Calculated properties

Task: estimate the r2SCAN result for PrFe4B4 in P42/n, No. 86.
Answer: average Bader charge of Pr 1.61 e, average Bader charge of Fe 0.29 e and average Bader charge of B -0.69 e